{"formula": "(11-20) trigonal Cd2Be2S3Te surface", "sg": "P3m1", "case": "7.8 Å thick", "xc": "GGA-PBEsol", "ionization energy [eV]": 5.42}